Computed values

TiGe2O6 (space group P-31m), on the lattice of TiSn2O6 by r2SCANh → calculated lowest direct bandgap 2.822 eV
SnS2 (tin(IV) sulfide) (space group Fd-3m), +1.8% shear strain between [001] and [110] by HLE17 → calculated lowest direct bandgap 1.679 eV [measured: unstrained SnS2 (CdI2 type (C6), P-3m1): smallest direct gap 2.88 eV (direct transition, optical absorption)]
KInC2O6 (space group R-3) by evGW0@r2SCAN → calculated lowest direct bandgap 7.622 eV
ordered Sn0.375Si0.625 (space group P-43m) by HSE06 hybrid DFT → calculated lowest direct bandgap 1.121 eV, hole eff. mass (directional harmonic avg.) 0.163 m₀, G_Hill 47.68 GPa, polycrystalline Young's modulus (Hill) 117.1 GPa, elastic tensor component C11 119.1 GPa, elastic tensor component C12 48.19 GPa